{"compound": "Na2K2H3Cl", "space_group": "I4/mmm", "method": "RPBE", "CBM effective mass [m_e]": 0.60}